{"compound": "tetragonal bismuth antimonide", "space_group": "I4mm, No. 107", "method": "r2SCAN, from the optical spectrum", "Drude plasma frequency [eV]": 9.20}
{"compound": "Ca3Pd2PtP3", "space_group": "P-62m", "system": "wavelength: 865, thickness: 10", "method": "r2SCAN, from the optical spectrum", "Drude plasma frequency [eV]": 5.29}
{"compound": "ZrBi", "space_group": "Pm-3m", "method": "r2SCAN+rVV10, from the optical spectrum", "Drude plasma frequency [eV]": 5.44}
{"compound": "tetragonal ZrRhCu₂", "space_group": "I4/mmm, No. 139", "method": "r2SCAN, from the optical spectrum", "Drude plasma frequency [eV]": 4.74}
{"compound": "tetragonal Li₂Sn₅", "space_group": "P4/mbm, No. 127", "method": "r2SCAN, from the optical spectrum", "Drude plasma frequency [eV]": 7.58}
{"compound": "trigonal NaBa₂N", "space_group": "P3̄m1, No. 164", "method": "r2SCAN+rVV10, from the optical spectrum", "Drude plasma frequency [eV]": 2.78}
{"compound": "HfNb8C8", "space_group": "P-31m", "system": "wavelength: 633, thickness: 10", "method": "PBEsol, from the optical spectrum", "Drude plasma frequency [eV]": 2.70}
{"compound": "rhombohedral Sr₂PdSiC₆", "space_group": "R3m, No. 160", "system": "wavelength: 800, thickness: 10", "method": "PBEsol, from the optical spectrum", "Drude plasma frequency [eV]": 3.74}